Computed values

orthorhombic ordered Hf0.75Ti0.25O2 (C222) was studied in GGA-PBEsol, where its E_mix (ref. TiO2 and HfO2, both I41/amd) equals 16.02 meV/atom.